Computed values

harmonic transition-state theory on RPBE//rev-vdW-DF2 gives bond scission in Ta(CH3)3Cl2* yielding Ta(CH3)3Cl* + Cl* on Si-terminated TaSi2(10-12) after adsorption of an additional 11.8 Si atoms nm⁻² (slab cell with a surface area of 1.53 nm²) (remark: no saddle, as the path falls straight to the products; may be too fast, as any rise to the separated fragments isn't counted) a log10 of the reactive uptake coefficient per gas-surface collision at T = 300 °C of -9.8.
harmonic transition-state theory on optB88-vdW//rev-vdW-DF2 predicts that the reaction Ni(tmeda)Cl2* → Ni(tmeda)Cl* + Cl* on Ni/Si-terminated NiSi(111) precovered with 2.6 N(CH3)2 per nm² (1.54 nm² cell, tmeda: tetramethylethylenediamine) (remark: the same calculation in rev-vdW-DF2 missed its lab check on clean surfaces' barriers; the barrier may be too high, as the path starts above the reactants' lowest state; any barrier to entering the layer is left out; may be too fast, as any rise to the separated fragments isn't counted) has a log10 of the reactive sticking coefficient at 300 °C, neglecting site blocking by the layer of -0.6.
harmonic transition-state theory on optB88-vdW//rev-vdW-DF2 predicts that CH3CH2OH* dissociation to CH3CHOH* + H* on F/Ru(0001) with 11.8 F atoms/nm² (slab cell with a surface area of 1.02 nm²) (remark: the same calculation in rev-vdW-DF2 missed its lab check on clean surfaces' barriers; any barrier to entering the layer is left out) has a log10 of the reactive sticking coefficient at 300 °C, neglecting site blocking by the layer of -7.0.
harmonic transition-state theory on RPBE//rev-vdW-DF2 gives NbBr5* → NbBr4* + Br* on H-precovered, Si-terminated NbSi2(10-12) (9.8 H/nm²) (slab cell with a surface area of 1.53 nm²) (remark: the surface itself rearranges; the layer rearranges into a higher form than its reference, and a lower one may exist; may be too fast, as any rise to the separated fragments isn't counted) a log10 of the reactive sticking coefficient at 300 °C, neglecting site blocking by the layer of -10.8.
harmonic transition-state theory on RPBE//rev-vdW-DF2 gives the reaction Si3H8* → SiH3SiHSiH3* + H* on Si-terminated Mo3Si(110) precovered with 14.8 F per nm² (1.35 nm² cell) (remark: the surface itself rearranges; counts from the reactant's rearranged layer; may include a further rebuilding of the surface) a log10 of the reactive sticking coefficient at 300 °C, neglecting site blocking by the layer of -28.3.
harmonic transition-state theory on RPBE//rev-vdW-DF2 predicts that the reaction MoOCl4* → MoOCl3* + Cl* on Mo(321) precovered with 7.2 CO per nm² (1.11 nm² cell) (remark: the layer rearranges into a higher form than its reference, and a lower one may exist; any barrier to entering the layer is left out; may be too fast, as any rise to the separated fragments isn't counted) has a log10 of the reactive sticking coefficient at 300 °C, neglecting site blocking by the layer of 0.0.
harmonic transition-state theory on RPBE//rev-vdW-DF2 gives the reaction Si3H8* → SiH3SiH2* + SiH3* on Si-terminated MnP-type RhSi(011) (axes b < a < c) precovered with 4.4 CH2CHCH2 per nm² (slab cell with a surface area of 1.58 nm²) (remark: no saddle, and the path may rise further) a log10 of the reactive sticking coefficient at 300 °C, neglecting site blocking by the layer of -31.1.
harmonic transition-state theory on r2SCAN+rVV10//rev-vdW-DF2 gives chlorine transfer to the surface (WCl6* → WCl5* + Cl*) on tetragonal WSi2(112) with Si termination and an initial Si adatom density of 14.5 nm⁻² (slab cell with a surface area of 1.24 nm²) (remark: the same calculation in rev-vdW-DF2 missed its lab check on clean surfaces' barriers; the layer rearranges into a lower form than its reference; the search may have missed a lower arrangement of the layer) a log10 of the reactive uptake coefficient per gas-surface collision at T = 300 °C of 0.0.
harmonic transition-state theory on RPBE//rev-vdW-DF2 predicts that CH3CH2OH(a) → CH3CH2O(a) + H(a) on Rh(111) precovered with 1.3 hexafluoroacetylacetonato ligands/nm² (1.57 nm² cell, hfac: hexafluoroacetylacetonate) (remark: any barrier to entering the layer is left out) has a log10 of the reactive sticking coefficient at 300 °C, neglecting site blocking by the layer of -12.1.
harmonic transition-state theory on RPBE//rev-vdW-DF2 predicts that CH3CH(CH3)OH* dissociation to CH3CH(CH2)OH* + H* on Cl/Ir(111) with 7.8 Cl atoms/nm² (slab cell with a surface area of 1.03 nm²) (remark: the layer rearranges into a higher form than its reference, and a lower one may exist; the search may have missed a lower arrangement of the layer; may be too fast, as any rise to the separated fragments isn't counted) has a log10 of the reactive sticking coefficient at 300 °C, neglecting site blocking by the layer of -24.9.
harmonic transition-state theory on RPBE//rev-vdW-DF2 gives the reaction AlH3(N(CH3)3)* → AlH3* + N(CH3)3* on Al/Ni-terminated NiAl(110) precovered with 3.0 Me-amd per nm² (1.64 nm² cell, Me-amd: N,N'-dimethylacetamidinate) (remark: getting through the layer probably has a higher barrier; may be too fast, as any rise to the separated fragments isn't counted) a log10 of the reactive sticking coefficient at 300 °C, neglecting site blocking by the layer of -30.5.
harmonic transition-state theory on optB88-vdW//rev-vdW-DF2 gives the reaction Cu(P(CH3)3)(acac)* → Cu(P(CH3)3)* + acac* on Al-terminated θ-CuAl2(001) precovered with 1.6 acac per nm² (1.83 nm² cell, acac: acetylacetonate) (remark: the same calculation in rev-vdW-DF2 missed its lab check on clean surfaces' barriers; the layer rearranges into a higher form than its reference, and a lower one may exist; any barrier to entering the layer is left out; only an estimate, as no saddle converged; may be too fast, as any rise to the separated fragments isn't counted) a log10 of the reactive sticking coefficient at 300 °C, neglecting site blocking by the layer of 0.0.
harmonic transition-state theory on rev-vdW-DF2 gives the reaction CoCp(CO)2* → Co(cyclo[CCHCHCHCH])(CO)2* + H* on Co/Si-terminated CoSi(100) precovered with 20.5 Co per nm² (slab cell with a surface area of 1.56 nm²) (remark: this method missed its lab check on clean surfaces' barriers; may be too fast, as any rise to the separated fragments isn't counted) a log10 of the reactive uptake coefficient per gas-surface collision at T = 300 °C of 0.0.